HSE06 ΔSCF on r2SCAN+rVV10 geometries run on SiO2(101) (α-cristobalite, single SiOH: 4.9 nm⁻²), C atom (in a molecule with no bond to the surface; bonded to 3 H and N; one of 2 alike) of intact adsorbed SiH3(NMe2), surface concentration Γ = 0.61 nm⁻² (remark: not checked against measurements) finished: core-level C 1s binding-energy shift (relative to C bonded to 3 H and N in gaseous SiH3(NMe2)) = -0.05 eV